Q: What does PBEsol+DMFT give for the Cr_{Ni}⁰ defect (next to 4 Cr and 8 Ni) in intermetallic CrFeNi6 [#123] (periodic cell with 32 atoms)?
A: The largest lasting moment of a d shell in the paramagnet is 2.525 μB and the largest instantaneous moment of a d shell is 2.960 μB.

Q: What does optB86b-vdW give for intermetallic Ni4Ag3In3 [#164]?
A: The density of states within about 0.4 eV of the Fermi level is 0.578 states/eV per atom.

Q: What does PBEsol give for the (10-10) surface of Hf2Zr7 [P-62m] (22.4 Å film)?
A: The work function is 4.2 eV.

Task: estimate the MS1 result for the (11-20) surface plane of rubidium erbium oxide (RbErO2) [#166] (3.4-Å-thick slab).
Answer: largest spin moment on one atom 2.849 μB

Task: estimate the optB88-vdW result for the (001) surface plane of titanium tantalum boride (TiTaB3) [#63] (10.7-Å-thick slab).
Answer: work function 4.3 eV

Q: What does HSE06 give for a (001) film of YFe4Sn6 (about 9 Å thick (on the ordered crystal's own axes), with Pb for the outermost Sn) (remark: doubtful)?
A: The work function is 4.0 eV.

Q: What does PBEsol give for intermetallic Sc4RuAg3 [#123]?
A: The lowest optical phonon at the zone centre (negative if imaginary) is 61.94 cm⁻¹.

Q: What does HSE06 give for the Zn_{Pt} defect (site 1 of 4) in cobalt platinum nickel silicide (CoPt4Ni3Si8) [#6] (on 1 of 8 sublattice sites)?
A: The density of states within about 0.4 eV of the Fermi level is 0.202 states/eV per atom.

Task: estimate the PBEsol result for a neutral Sc vacancy in LaScAl4 [C2/m] (36-atom cell).
Answer: density of states within about 0.4 eV of the Fermi level 0.570 states/eV per atom

Task: estimate the SevenNet-0 (machine-learned potential) result for the Si_{C} defect in ZrTiCSe [#186] (on 1 of 8 sublattice sites).
Answer: substitution energy 0.8 eV

Q: What does LDA give for BaMgSi [Pnma]?
A: The formation energy is -0.4 eV/atom.

Task: estimate the HSEsol result for the (001) surface plane of beryllium diphosphide [#92] (8.5-Å-thick slab).
Answer: ionization potential 5.9 eV

Q: What does v2-sregTM give for ordered KFeAl0.5Ga0.5H6 [#5]?
A: The electron effective mass is 1.38 m_e.

Task: estimate the LDA result for the Te_{Se} defect (site 4 of 4) in Ga3Se2S [#156] (on 1 of 12 sublattice sites) (remark: doubtful: it includes the strain energy of another functional's geometry).
Answer: substitution energy 0.7 eV

Task: estimate the r²SCAN+D3(BJ) result for the N_{S} defect (site 2 of 2) in selenium monosulfide [#19] (on 1 of 16 sublattice sites).
Answer: net spin moment of the cell 1 μB and largest spin moment on one atom 0.319 μB

Task: estimate the MS1 result for the (100) surface of GaAl2PSb2 [Imm2] (8.4 Å film).
Answer: electron affinity 4.0 eV

Q: What does LDA give for the (101) surface plane of intermetallic BaSr4Zn [#123] (11.6-Å-thick slab)?
A: The work function is 1.2 eV.

Q: What does MACE-MPA-0 (machine-learned potential) give for the V_{Os}⁰ defect in hafnium osmium arsenide (HfOsAs) [#157] (27-atom cell, μi = μi(pure element))?
A: The formation energy is 0.0 eV.

Task: estimate the PBEsol result for Li4Zn2SiGeS8 [C2].
Answer: density 2.765 g/cm³, mean distance to the nearest neighbour 2.254 Å, lattice constant a 7.845 Å, lattice constant b 10.06 Å, lattice constant c 7.845 Å and β of the conventional cell 90.01 °

Q: What does r²SCAN+D3(BJ)+SOC give for the (100) surface of CeCu2Si2 [I4/mmm] (8.1 Å film) (remark: doubtful: it includes the strain energy of another functional's geometry)?
A: The surface energy is 2.1 J/m2.

Task: estimate the r2SCAN result for the H_{O} defect (next to 2 Nb and 1 V) in vanadium niobium oxide (VNbO4) [#113] (6.25% H-doped).
Answer: lattice constant a 4.693 Å, lattice constant c 6.038 Å, mean distance from the doped site to its 3 nearest neighbours 2.113 Å and change in volume per atom 0.605 %

Task: estimate the r²SCAN+SOC result for intermetallic Ca2Zn2In [#127].
Answer: density of states within about 0.4 eV of the Fermi level 0.541 states/eV per atom

Task: estimate the LDA result for a (010) film of trisilver tetroxide (approx. thickness 9 Å, C instead of the outermost O).
Answer: density of states within about 0.2 eV of the Fermi level 0.396 states/eV per atom

Q: What does HSE06 give for the V_{Bi}⁰ defect in Sc4GaC2Bi [#187] (32-atom cell, μi = μi(pure element)) (remark: doubtful: it includes the strain energy of another functional's geometry)?
A: The formation energy is 1.3 eV.